Relaxed structures from a DFT study of these cases:
- a 2-atom Zn cluster on α-cristobalite SiO2(101) with 2.4 OSiMe3 and 2.4 OH per nm²
- a single Zn adatom on α-cristobalite SiO2(101) with 2.4 OSiMe3 and 2.4 OH per nm²
- a 3-atom Zn cluster on α-cristobalite SiO2(101) with 2.4 OSiMe3 and 2.4 OH per nm²
- a 4-atom Zn cluster on α-cristobalite SiO2(101) with 2.4 OSiMe3 and 2.4 OH per nm²
- a 5-atom Zn cluster on α-cristobalite SiO2(101) with 2.4 OSiMe3 and 2.4 OH per nm²
- a 6-atom Zn cluster on α-cristobalite SiO2(101) with 2.4 OSiMe3 and 2.4 OH per nm²

They can include metastable forms and reference structures, such as a clean host or a free molecule. Learned potentials proposed many of the starting structures, and made any amorphous part.

A slab (C12H48O64Si36Zn4), relaxed in rev-vdW-DF2 with the first 40 atoms held:
164
Lattice="12.8567 0 0 -2.0524 12.6918 0 0 0 30.6" pbc="T T F"
H 7.08 2.814 2
H 3.353 5.987 2
H -0.375 9.16 2
H 8.755 12.333 2
H 1.73 0.184 2.474
H 10.859 3.357 2.474
H 7.132 6.53 2.474
H 3.405 9.703 2.474
O 5.86 1.102 3.332
O 2.133 4.275 3.332
O 11.262 7.448 3.332
O 7.535 10.621 3.332
Si 6.589 2.542 3.355
Si 2.862 5.715 3.355
Si -0.866 8.888 3.355
Si 8.264 12.061 3.355
Si 2.254 0.294 3.843
O 9.266 0.518 3.774
Si 11.383 3.467 3.843
O 5.539 3.691 3.774
Si 7.656 6.64 3.843
O 1.812 6.864 3.774
Si 3.929 9.813 3.843
O 10.942 10.037 3.774
O 0 2.816 3.898
O 9.129 5.989 3.898
O 5.402 9.162 3.898
O 1.675 12.335 3.898
Si 5.232 0.017 4.345
O 2.383 1.84 4.29
Si 1.505 3.19 4.345
O 11.512 5.013 4.29
Si 10.634 6.363 4.345
O 7.785 8.186 4.29
Si 6.907 9.536 4.345
O 4.058 11.358 4.29
O 7.806 2.577 4.414
O 4.078 5.75 4.414
O 0.351 8.923 4.414
O 9.48 12.096 4.414
Si 9.105 1.718 4.852
O 10.418 2.671 4.893
Si 5.379 4.888 4.865
O 6.689 5.847 4.893
Si 1.649 8.065 4.857
O 2.965 9.016 4.892
Si 10.779 11.23 4.875
O -0.767 12.192 4.892
O 5.283 0.639 5.848
O 10.679 7.016 5.836
O 1.516 3.804 5.865
O 6.937 10.159 5.859
O 8.867 1.102 6.329
O 1.409 7.473 6.347
O 5.179 4.28 6.358
O 10.583 10.626 6.374
O 9.598 5.075 7.225
Si 4.815 0.207 7.34
O 0.468 1.896 7.346
Si 10.23 6.573 7.332
O 5.841 8.236 7.273
O 2.087 11.42 7.266
Si 1.102 3.392 7.387
Si 6.48 9.729 7.36
O 11.093 0.52 7.673
O 3.621 6.881 7.683
Si 9.601 1.145 7.774
O 7.384 3.732 7.773
Si 5.872 4.318 7.831
Si 2.132 7.516 7.8
O -0.115 10.048 7.845
O 3.694 1.252 7.875
O 9.093 7.586 7.897
Si -1.625 10.652 7.872
O 5.357 10.753 7.945
O -0.014 4.409 8.002
Si 12.541 0.867 8.339
O 9.737 2.668 8.338
Si 8.895 4.058 8.286
O 11.503 6.642 8.335
Si 5.089 7.218 8.298
Si 1.392 10.415 8.349
O 6.076 0.272 8.361
O 2.391 3.474 8.376
O 5.947 5.841 8.414
O 2.254 9.032 8.392
O 7.729 9.782 8.396
O -1.524 12.175 8.45
O 8.71 0.262 8.791
O 4.994 3.398 8.835
O 1.262 6.62 8.823
Si 3.618 2.529 8.882
Si -0.115 5.76 8.913
Si 8.96 8.854 8.919
O 10.317 9.753 8.869
Si 5.287 12.082 8.889
O 8.961 4.652 9.804
O 5.005 7.821 9.814
O 12.406 1.455 9.858
H 4.558 8.677 9.933
O 1.442 11.034 9.86
H 11.999 2.332 9.965
H 8.492 5.482 9.989
H 1.087 11.929 10.005
O 3.383 1.981 10.386
O 8.688 8.301 10.409
O -0.34 5.416 10.477
O 5.111 11.696 10.45
H -0.032 8.558 10.624
H 7.759 2.173 10.762
H 11.111 8.209 10.943
H 6.039 1.789 10.993
H 3.871 4.993 11.202
H 9.918 0.288 11.319
H 6.774 5.957 11.293
H 0.942 3.675 11.414
C -0.736 8.147 11.365
H 6.323 9.834 11.365
C 7.035 1.712 11.451
H 2.225 6.809 11.602
H 5.255 4.018 11.743
Si -0.219 6.415 11.835
Si 5.456 12.629 11.816
Si 3.178 2.686 11.902
C 4.201 4.254 11.948
Si 7.994 8.045 11.911
H 0.813 2.018 12.04
C 1.354 2.97 12.148
H 8.329 5.534 12.087
C 7.493 6.248 12.077
H 5.57 8.472 12.22
H -0.693 8.809 12.245
C 6.472 9.099 12.167
C 7.295 12.597 12.179
H 7.038 2.315 12.373
C 1.55 6.543 12.431
H 7.673 11.595 12.421
H 10.518 5.5 12.779
H 4.149 4.735 12.937
H 1.924 5.625 12.9
H 3.396 11.764 12.893
H 3.35 0.475 13.037
H 9.563 0.561 13.039
H 6.963 6.141 13.039
C 11.56 5.587 13.122
H 9.604 9.525 13.092
H 6.565 9.645 13.118
H 4.874 1.385 13.191
C 3.782 1.477 13.188
H 1.154 3.359 13.159
H 1.611 7.353 13.177
H 10.115 7.83 13.248
C 9.242 8.493 13.228
C 4.446 11.876 13.199
Zn -1.965 12.158 13.248
H 11.93 4.568 13.315
H 4.823 10.879 13.463
H 11.567 6.135 14.077
H 4.474 12.501 14.104
H 3.471 1.818 14.189
H 8.752 8.441 14.215
Zn -0.46 10.971 15.187
Zn 0.694 0.817 15.555
Zn 9.754 11.43 15.63

A slab (C12H48O64Si36Zn5), relaxed in r2SCAN+rVV10 with the first 40 atoms held:
165
Lattice="12.8567 0 0 -2.0524 12.6918 0 0 0 30.6" pbc="T T F"
H 7.08 2.814 2
H 3.353 5.987 2
H -0.375 9.16 2
H 8.755 12.333 2
H 1.73 0.184 2.474
H 10.859 3.357 2.474
H 7.132 6.53 2.474
H 3.405 9.703 2.474
O 5.86 1.102 3.332
O 2.133 4.275 3.332
O 11.262 7.448 3.332
O 7.535 10.621 3.332
Si 6.589 2.542 3.355
Si 2.862 5.715 3.355
Si -0.866 8.888 3.355
Si 8.264 12.061 3.355
Si 2.254 0.294 3.843
O 9.266 0.518 3.774
Si 11.383 3.467 3.843
O 5.539 3.691 3.774
Si 7.656 6.64 3.843
O 1.812 6.864 3.774
Si 3.929 9.813 3.843
O 10.942 10.037 3.774
O 0 2.816 3.898
O 9.129 5.989 3.898
O 5.402 9.162 3.898
O 1.675 12.335 3.898
Si 5.232 0.017 4.345
O 2.383 1.84 4.29
Si 1.505 3.19 4.345
O 11.512 5.013 4.29
Si 10.634 6.363 4.345
O 7.785 8.186 4.29
Si 6.907 9.536 4.345
O 4.058 11.358 4.29
O 7.806 2.577 4.414
O 4.078 5.75 4.414
O 0.351 8.923 4.414
O 9.48 12.096 4.414
Si 9.103 1.722 4.835
Si 5.377 4.891 4.848
Si 1.649 8.069 4.84
O 10.411 2.671 4.866
O 6.681 5.845 4.866
O 2.957 9.016 4.866
Si 10.778 11.235 4.854
O -0.774 12.191 4.866
O 5.283 0.635 5.836
O 1.522 3.803 5.849
O 10.678 7.004 5.827
O 6.928 10.153 5.846
O 8.88 1.12 6.309
O 5.184 4.295 6.335
O 1.431 7.486 6.326
O 10.588 10.639 6.344
O 9.621 5.065 7.209
O 2.139 11.4 7.239
Si 4.851 0.183 7.322
O 0.502 1.883 7.301
Si 10.259 6.548 7.316
O 5.888 8.224 7.269
Si 6.516 9.712 7.346
Si 1.131 3.369 7.358
O 11.104 0.575 7.635
Si 9.607 1.159 7.745
O 7.384 3.77 7.728
O 3.64 6.936 7.661
Si 5.87 4.32 7.799
Si 2.142 7.523 7.772
O -0.099 10.1 7.776
Si -1.61 10.667 7.824
O 3.739 1.208 7.884
O 9.147 7.557 7.909
O 0.03 4.373 7.988
O 5.41 10.718 7.967
O 6.127 0.237 8.306
Si 12.555 0.879 8.287
O 9.697 2.669 8.324
O 2.43 3.432 8.316
Si 8.887 4.064 8.251
O 11.547 6.596 8.283
Si 5.107 7.224 8.274
O 7.793 9.762 8.326
Si 1.399 10.421 8.301
O 5.914 5.83 8.391
O 2.214 9.025 8.375
O -1.549 12.178 8.405
O 8.743 0.239 8.737
Si 3.647 2.507 8.843
O 5.012 3.373 8.78
O 1.291 6.587 8.762
O 10.364 9.74 8.806
Si -0.075 5.731 8.866
Si 9.013 8.855 8.873
Si 5.328 12.07 8.858
O 12.438 1.481 9.789
O 8.931 4.675 9.752
O 5.041 7.827 9.78
O 1.43 11.058 9.792
H 12.049 2.353 9.901
H 8.479 5.507 9.914
H 4.655 8.7 9.902
H 1.079 11.945 9.918
O 3.391 1.992 10.345
O -0.302 5.396 10.421
O 8.731 8.358 10.368
O 5.147 11.724 10.417
H 0.003 8.472 10.477
H 7.673 2.178 10.635
H 11.162 8.192 10.862
H 5.989 1.779 10.976
H 3.822 4.961 11.099
H 6.798 6.072 11.247
H 9.912 0.342 11.272
C -0.682 8.116 11.253
H 6.397 9.901 11.329
C 7.004 1.73 11.374
H 0.894 3.59 11.398
H 2.232 6.787 11.64
H 5.209 4.038 11.68
Si 3.166 2.68 11.847
Si -0.208 6.391 11.763
Si 5.464 12.671 11.761
C 4.156 4.26 11.869
Si 8.052 8.114 11.859
H 0.84 1.949 12.043
H 8.349 5.599 11.991
C 7.54 6.33 12.011
C 1.348 2.913 12.123
H 5.638 8.538 12.144
H -0.593 8.808 12.094
C 6.534 9.159 12.115
C 7.29 12.679 12.135
H 7.052 2.359 12.269
C 1.531 6.479 12.42
H 7.678 11.7 12.415
H 10.485 5.583 12.658
H 4.088 4.774 12.831
H 1.879 5.537 12.841
H 3.43 11.814 12.855
H 3.359 0.483 12.965
H 9.542 0.674 12.963
C 11.516 5.611 13.015
H 7.032 6.211 12.976
H 9.616 9.625 13.019
H 4.862 1.393 13.139
C 3.776 1.48 13.129
H 1.162 3.31 13.125
H 10.195 7.962 13.137
H 6.61 9.69 13.066
C 4.475 11.929 13.149
H 11.825 4.58 13.197
H 1.57 7.232 13.212
C 9.303 8.585 13.152
H 4.852 10.941 13.415
H 11.53 6.137 13.973
H 4.506 12.552 14.047
H 3.453 1.809 14.121
H 8.85 8.499 14.144
Zn 8.532 4.321 15.192
Zn 5.647 5.89 15.277
Zn 5.867 3.324 15.384
Zn 3.893 4.603 16.835
Zn 6.605 4.756 17.34

A slab (C12H48O64Si36Zn5), relaxed in r2SCAN+rVV10 with the first 40 atoms held:
165
Lattice="12.8567 0 0 -2.0524 12.6918 0 0 0 30.6" pbc="T T F"
H 7.08 2.814 2
H 3.353 5.987 2
H -0.375 9.16 2
H 8.755 12.333 2
H 1.73 0.184 2.474
H 10.859 3.357 2.474
H 7.132 6.53 2.474
H 3.405 9.703 2.474
O 5.86 1.102 3.332
O 2.133 4.275 3.332
O 11.262 7.448 3.332
O 7.535 10.621 3.332
Si 6.589 2.542 3.355
Si 2.862 5.715 3.355
Si -0.866 8.888 3.355
Si 8.264 12.061 3.355
Si 2.254 0.294 3.843
O 9.266 0.518 3.774
Si 11.383 3.467 3.843
O 5.539 3.691 3.774
Si 7.656 6.64 3.843
O 1.812 6.864 3.774
Si 3.929 9.813 3.843
O 10.942 10.037 3.774
O 0 2.816 3.898
O 9.129 5.989 3.898
O 5.402 9.162 3.898
O 1.675 12.335 3.898
Si 5.232 0.017 4.345
O 2.383 1.84 4.29
Si 1.505 3.19 4.345
O 11.512 5.013 4.29
Si 10.634 6.363 4.345
O 7.785 8.186 4.29
Si 6.907 9.536 4.345
O 4.058 11.358 4.29
O 7.806 2.577 4.414
O 4.078 5.75 4.414
O 0.351 8.923 4.414
O 9.48 12.096 4.414
Si 9.103 1.724 4.833
Si 5.376 4.892 4.847
Si 1.648 8.069 4.839
O 10.41 2.67 4.864
O 6.681 5.844 4.863
O 2.956 9.014 4.863
Si 10.778 11.235 4.853
O -0.775 12.19 4.863
O 5.275 0.633 5.835
O 1.533 3.801 5.847
O 10.681 6.995 5.828
O 6.927 10.147 5.85
O 8.874 1.131 6.309
O 5.184 4.301 6.337
O 1.426 7.488 6.325
O 10.589 10.641 6.343
O 9.598 5.074 7.224
Si 4.84 0.194 7.323
O 0.489 1.889 7.293
Si 1.122 3.373 7.35
Si 10.244 6.554 7.315
O 5.864 8.237 7.278
O 2.127 11.412 7.257
Si 6.504 9.719 7.351
O 11.094 0.585 7.63
Si 9.6 1.173 7.744
O 3.623 6.935 7.673
O 7.366 3.777 7.755
Si 5.854 4.332 7.807
Si 2.128 7.527 7.775
O -0.108 10.108 7.788
Si -1.619 10.673 7.826
O 3.733 1.226 7.882
O 0.017 4.39 7.949
O 9.136 7.58 7.877
O 5.405 10.735 7.965
O 6.118 0.253 8.302
Si 12.544 0.887 8.281
O 9.688 2.682 8.327
O 2.403 3.432 8.33
Si 8.87 4.073 8.27
O 11.523 6.601 8.293
Si 5.088 7.233 8.282
O 7.772 9.761 8.345
Si 1.389 10.426 8.313
O 5.901 5.842 8.398
O 2.204 9.029 8.377
O -1.561 12.186 8.401
O 8.735 0.256 8.736
O 4.985 3.394 8.786
Si -0.091 5.731 8.848
O 1.268 6.599 8.766
O 10.35 9.749 8.806
Si 3.63 2.515 8.851
Si 9.005 8.855 8.868
Si 5.32 12.088 8.855
O 12.427 1.491 9.779
O 8.918 4.679 9.773
O 5.016 7.839 9.786
O 1.423 11.049 9.809
H 12.039 2.364 9.89
H 4.632 8.714 9.9
H 1.078 11.937 9.947
H 8.407 5.473 9.959
O 3.38 1.991 10.349
O -0.317 5.348 10.392
O 8.752 8.319 10.353
O 5.137 11.756 10.414
H 7.611 2.211 10.602
H 0.064 8.414 10.599
H 11.184 8.181 10.821
H 5.931 1.784 10.935
H 3.701 4.981 11.112
H 6.705 6.162 11.244
H 6.558 10.04 11.229
H 9.879 0.446 11.25
C 6.943 1.761 11.341
C -0.7 8.051 11.293
H 0.839 3.525 11.416
Si 7.496 0.027 11.748
H 5.126 4.092 11.654
Si -0.326 6.292 11.764
Si 8.048 8.147 11.845
Si 3.134 2.669 11.855
C 4.072 4.282 11.867
H 2.12 6.728 11.871
H 0.829 1.86 11.997
C 7.426 6.4 12.033
H 5.664 8.747 12.023
C 6.605 9.3 12.027
C 9.321 0.097 12.123
C 1.305 2.835 12.12
H 8.198 5.63 12.061
H 6.972 2.399 12.229
H -0.662 8.701 12.172
H 10.316 5.449 12.436
H 7.692 11.835 12.435
C 1.363 6.336 12.557
H 4.014 4.779 12.84
H 3.424 11.834 12.836
H 9.494 0.817 12.929
H 1.705 5.375 12.94
C 11.305 5.475 12.896
H 3.373 0.502 13.015
H 6.875 6.336 12.978
H 9.683 9.59 12.996
H 6.674 9.831 12.978
H 4.868 1.435 13.148
C 3.783 1.507 13.148
H 1.097 3.183 13.137
H 11.614 4.442 13.074
C 9.305 8.575 13.147
C 4.466 11.958 13.136
H 10.156 7.899 13.165
H 1.286 7.037 13.4
H 4.856 10.97 13.386
H 11.226 5.971 13.866
H 4.486 12.572 14.04
H 3.471 1.86 14.136
H 8.828 8.541 14.13
Zn 3.936 7.793 14.187
Zn 1.852 9.599 14.35
Zn 3.645 5.237 15.679
Zn 0.951 4.836 15.78
Zn 1.947 7.368 16.003

A slab (C12H48O64Si36Zn5), relaxed in r2SCAN+rVV10 with the first 40 atoms held:
165
Lattice="12.8567 0 0 -2.0524 12.6918 0 0 0 30.6" pbc="T T F"
H 7.08 2.814 2
H 3.353 5.987 2
H -0.375 9.16 2
H 8.755 12.333 2
H 1.73 0.184 2.474
H 10.859 3.357 2.474
H 7.132 6.53 2.474
H 3.405 9.703 2.474
O 5.86 1.102 3.332
O 2.133 4.275 3.332
O 11.262 7.448 3.332
O 7.535 10.621 3.332
Si 6.589 2.542 3.355
Si 2.862 5.715 3.355
Si -0.866 8.888 3.355
Si 8.264 12.061 3.355
Si 2.254 0.294 3.843
O 9.266 0.518 3.774
Si 11.383 3.467 3.843
O 5.539 3.691 3.774
Si 7.656 6.64 3.843
O 1.812 6.864 3.774
Si 3.929 9.813 3.843
O 10.942 10.037 3.774
O 0 2.816 3.898
O 9.129 5.989 3.898
O 5.402 9.162 3.898
O 1.675 12.335 3.898
Si 5.232 0.017 4.345
O 2.383 1.84 4.29
Si 1.505 3.19 4.345
O 11.512 5.013 4.29
Si 10.634 6.363 4.345
O 7.785 8.186 4.29
Si 6.907 9.536 4.345
O 4.058 11.358 4.29
O 7.806 2.577 4.414
O 4.078 5.75 4.414
O 0.351 8.923 4.414
O 9.48 12.096 4.414
Si 9.103 1.722 4.835
Si 5.376 4.892 4.847
Si 1.648 8.069 4.838
O 10.41 2.671 4.866
O 6.681 5.844 4.865
O 2.957 9.015 4.865
Si 10.778 11.235 4.854
O -0.774 12.19 4.864
O 5.278 0.63 5.838
O 10.672 7.002 5.827
O 6.938 10.149 5.846
O 1.518 3.8 5.851
O 8.883 1.122 6.311
O 5.18 4.295 6.333
O 1.426 7.486 6.322
O 10.59 10.64 6.345
O 9.611 5.069 7.225
O 2.126 11.403 7.248
Si 4.841 0.184 7.326
O 0.492 1.884 7.304
Si 10.247 6.553 7.316
O 5.883 8.224 7.266
Si 6.511 9.711 7.341
Si 1.124 3.369 7.36
O 11.099 0.576 7.653
O 7.377 3.769 7.726
O 3.637 6.933 7.653
Si 9.602 1.161 7.752
Si 5.865 4.322 7.798
Si 2.141 7.521 7.765
O -0.105 10.096 7.789
Si -1.615 10.668 7.828
O 3.734 1.214 7.888
O 9.139 7.57 7.899
O 5.401 10.725 7.937
O 0.021 4.372 7.992
O 6.116 0.235 8.312
Si 12.553 0.88 8.296
O 9.688 2.672 8.329
O 2.419 3.429 8.323
Si 8.874 4.066 8.263
O 11.54 6.603 8.277
Si 5.102 7.223 8.27
O 7.775 9.761 8.34
Si 1.394 10.417 8.309
O 5.911 5.831 8.39
O 2.212 9.022 8.373
O -1.548 12.18 8.406
O 8.73 0.242 8.739
Si 3.643 2.511 8.85
O 5.005 3.379 8.78
O 1.287 6.585 8.753
O 10.35 9.749 8.808
Si 5.321 12.063 8.848
Si -0.084 5.737 8.858
Si 9.003 8.857 8.876
O 12.453 1.482 9.799
O 8.906 4.665 9.767
O 5.022 7.827 9.774
O 1.431 11.043 9.805
H 12.065 2.354 9.915
H 8.44 5.488 9.944
H 4.649 8.707 9.893
H 1.068 11.924 9.944
O 3.399 2.001 10.354
O -0.314 5.427 10.42
O 8.733 8.34 10.365
H 0 8.545 10.395
O 5.146 11.681 10.398
H 7.695 2.123 10.685
H 11.177 8.209 10.819
H 5.997 1.722 10.951
H 3.946 4.973 11.154
C -0.656 8.172 11.186
H 9.894 0.26 11.328
H 2.309 6.852 11.336
C 6.995 1.665 11.389
H 0.971 3.677 11.385
H 6.406 9.873 11.36
H 6.947 6.017 11.486
H 5.299 3.977 11.688
Si -0.122 6.471 11.711
Si 5.439 12.6 11.764
Si 3.209 2.695 11.86
C 4.258 4.235 11.897
Si 8.124 8.148 11.895
H -0.575 8.877 12.02
H 0.855 2.054 12.066
C 1.398 3 12.125
H 8.585 5.673 12.087
H 5.686 8.437 12.084
C 6.546 9.107 12.122
C 7.734 6.349 12.172
C 1.676 6.591 12.187
C 7.256 12.597 12.18
H 7.006 2.278 12.295
H 7.637 11.617 12.468
H 2.062 5.675 12.636
H 3.357 11.772 12.762
H 4.226 4.718 12.879
H 10.671 5.717 12.852
H 1.782 7.402 12.923
H 9.704 9.786 12.882
H 3.317 0.495 12.98
H 9.494 0.592 13.011
C 3.773 1.477 13.144
H 1.23 3.425 13.119
C 11.732 5.76 13.105
H 10.281 8.141 13.149
C 9.389 8.765 13.115
H 6.551 9.595 13.099
C 4.396 11.828 13.097
H 4.854 1.352 13.161
H 7.325 6.237 13.182
H 12.062 4.743 13.329
H 4.726 10.81 13.312
Zn 1.173 10.152 13.888
H -1.02 6.353 14.019
H 4.419 12.397 14.029
H 3.459 1.821 14.134
H 8.951 8.773 14.117
Zn 4.277 7.288 14.756
Zn 2.321 5.492 15.464
Zn 1.831 8.103 15.456
Zn -0.659 9.034 15.661

A slab (C12H48O64Si36Zn5), relaxed in r2SCAN+rVV10 with the first 40 atoms held:
165
Lattice="12.8567 0 0 -2.0524 12.6918 0 0 0 30.6" pbc="T T F"
H 7.08 2.814 2
H 3.353 5.987 2
H -0.375 9.16 2
H 8.755 12.333 2
H 1.73 0.184 2.474
H 10.859 3.357 2.474
H 7.132 6.53 2.474
H 3.405 9.703 2.474
O 5.86 1.102 3.332
O 2.133 4.275 3.332
O 11.262 7.448 3.332
O 7.535 10.621 3.332
Si 6.589 2.542 3.355
Si 2.862 5.715 3.355
Si -0.866 8.888 3.355
Si 8.264 12.061 3.355
Si 2.254 0.294 3.843
O 9.266 0.518 3.774
Si 11.383 3.467 3.843
O 5.539 3.691 3.774
Si 7.656 6.64 3.843
O 1.812 6.864 3.774
Si 3.929 9.813 3.843
O 10.942 10.037 3.774
O 0 2.816 3.898
O 9.129 5.989 3.898
O 5.402 9.162 3.898
O 1.675 12.335 3.898
Si 5.232 0.017 4.345
O 2.383 1.84 4.29
Si 1.505 3.19 4.345
O 11.512 5.013 4.29
Si 10.634 6.363 4.345
O 7.785 8.186 4.29
Si 6.907 9.536 4.345
O 4.058 11.358 4.29
O 7.806 2.577 4.414
O 4.078 5.75 4.414
O 0.351 8.923 4.414
O 9.48 12.096 4.414
Si 9.103 1.723 4.833
Si 5.376 4.892 4.847
Si 1.649 8.069 4.841
O 10.41 2.67 4.865
O 6.68 5.845 4.864
O 2.956 9.016 4.864
Si 10.778 11.235 4.852
O -0.775 12.19 4.864
O 5.279 0.63 5.837
O 1.532 3.805 5.846
O 10.67 7.001 5.829
O 6.931 10.15 5.846
O 8.876 1.12 6.305
O 5.184 4.295 6.334
O 1.431 7.49 6.327
O 10.587 10.638 6.341
O 9.6 5.075 7.22
Si 4.846 0.188 7.326
O 0.494 1.887 7.283
Si 10.247 6.554 7.321
O 5.877 8.231 7.273
Si 6.51 9.716 7.344
O 2.13 11.406 7.259
Si 1.127 3.372 7.35
O 11.098 0.576 7.633
Si 9.601 1.164 7.74
O 7.373 3.767 7.744
O 3.631 6.943 7.676
Si 5.861 4.325 7.801
Si 2.131 7.524 7.779
O -0.108 10.101 7.787
Si -1.617 10.668 7.822
O 3.737 1.216 7.886
O 9.144 7.573 7.911
O 0.019 4.375 7.965
O 5.405 10.729 7.951
O 6.119 0.242 8.312
Si 12.55 0.886 8.27
O 9.698 2.675 8.312
O 2.411 3.425 8.326
Si 8.877 4.065 8.259
O 11.536 6.594 8.286
Si 5.101 7.229 8.28
O 7.779 9.767 8.336
Si 1.389 10.422 8.315
O 5.911 5.835 8.39
O 2.198 9.024 8.39
O -1.553 12.184 8.396
O 8.737 0.249 8.734
O 4.996 3.387 8.784
O 1.277 6.584 8.761
O 10.351 9.756 8.813
Si 3.638 2.511 8.85
Si -0.086 5.723 8.858
Si 9.001 8.863 8.883
Si 5.326 12.074 8.852
O 12.449 1.485 9.776
O 8.931 4.655 9.766
O 5.047 7.826 9.787
O 1.41 11.058 9.809
H 12.077 2.363 9.902
H 4.645 8.689 9.924
H 1.15 11.978 9.924
H 8.41 5.436 9.973
O 3.392 1.989 10.349
O -0.31 5.358 10.405
O 8.726 8.371 10.379
O 5.153 11.72 10.408
H -0.014 8.461 10.505
H 7.72 2.178 10.652
H 11.137 8.142 10.847
H 6.029 1.766 10.949
H 9.929 0.369 11.246
H 3.841 4.959 11.173
H 6.798 6.062 11.23
C -0.712 8.07 11.252
H 6.37 9.874 11.306
C 7.035 1.72 11.371
H 0.913 3.568 11.424
H 2.207 6.785 11.61
Zn -1.727 11.671 11.596
H 5.227 4.005 11.703
Si -0.221 6.348 11.754
Si 5.493 12.659 11.752
Si 3.185 2.655 11.867
C 4.179 4.23 11.914
Si 8.037 8.109 11.866
H 8.336 5.604 12.012
C 7.518 6.326 12.011
H 0.855 1.924 12.063
C 1.364 2.888 12.147
H -0.645 8.73 12.124
C 6.529 9.166 12.119
C 7.326 12.655 12.099
H 5.633 8.549 12.202
H 7.055 2.339 12.272
H 7.723 11.662 12.315
C 1.52 6.452 12.393
H 10.484 5.511 12.644
H 1.89 5.513 12.799
H 3.456 11.815 12.826
H 3.41 0.438 12.929
H 4.13 4.711 12.893
H 9.593 0.601 12.961
C 11.512 5.563 13.008
H 6.989 6.209 12.962
H 6.634 9.735 13.044
C 3.808 1.44 13.121
H 4.894 1.371 13.14
H 10.178 7.928 13.15
H 9.602 9.592 13.071
C 4.499 11.912 13.133
H 1.177 3.278 13.151
H 11.842 4.541 13.21
H 1.55 7.198 13.194
C 9.284 8.549 13.173
H 4.861 10.914 13.381
Zn -0.46 10.972 13.778
H 11.515 6.109 13.955
H 4.525 12.517 14.043
H 3.473 1.727 14.121
H 8.83 8.445 14.163
Zn 1.795 9.984 14.561
Zn -0.411 9.06 15.528
Zn 0.42 11.403 16.189
